| compound | space group | case | functional | mean atomic volume [Å³ per atom] |
|---|---|---|---|---|
| Gd3RbK2S6 | #12 | - | DFT-PBEsol | 26.1 |
| Sr2CaCu | P4mm | - | DFT-PBEsol | 34.8 |
| Mg4HgSe2Te3 | #44 | - | HSEsol | 30.2 |
| Fr2WOCl5 | #107 | - | DFT-r2SCAN | 31.4 |
| Zr2CuPdAl2 | C2/m | - | SevenNet-l3i5 (machine-learned potential) | 16.9 |
| VNbMo6 | #38 | - | PET-OMAD-S (machine-learned potential) | 15.3 |
| Zn4Hf4Bi3Sb | I4mm | - | DFT-PBEsol | 21.4 |
| AlB2N3 | #156 | +1% biaxial strain in the (11-20) plane | DFT (LDA) | 7.3 |
| Rb2KNaPt2C4 | Cm | - | AM05 | 24.3 |
| B3PAsSb | #156 | at 4 GPa | sX-LDA | 13.5 |
| Li2CdSnTe4 | I-42m | - | DFT-r2SCAN | 33.0 |
| Co7Cu | #225 | - | EAM (force field) | 11.2 |
| LiHg2BSe4 | #82 | - | WC | 22.7 |
| InAl2BP4 | #160 | at 16 GPa | GFN1-xTB (tight binding) | 17.7 |
| Cs3H2F | #71 | +0.75% biaxial strain in the (001) plane | r2SCAN+D3(BJ) | 29.8 |
| Zr2MoAu | #225 | +3% biaxial strain in the (001) plane | DFT (LDA) | 18.5 |